Simulation summary

3C-SiC in F-43m, interstitial Zn, charge +2, no free-carrier scattering
functional: PBEsol (partly with r²SCAN force constants) + T-matrix and Boltzmann transport
remark: the same calculation in r2SCAN missed its lab check on dopants that give free carriers; the defect's scattering is probably a little low; may not be converged in the phonon mesh
lattice thermal conductivity at 300 K (1e17 defects/cm³): 480 W/(m K)
lattice thermal conductivity at 300 K (1e18 defects/cm³): 457 W/(m K)
lattice thermal conductivity at 300 K (1e19 defects/cm³): 359 W/(m K)
lattice thermal conductivity at 300 K (1e20 defects/cm³): 189 W/(m K)